First-principles data

formula  symmetry  theory  result
CdZn₂STe₂  #21  PBEsol  near-Fermi-level density of states (DOS, window half-width ≈ 0.4 eV) 0.045 states/eV per atom
HfPtPd2  I4/mmm  r2SCAN  ΔEf -0.91 eV/atom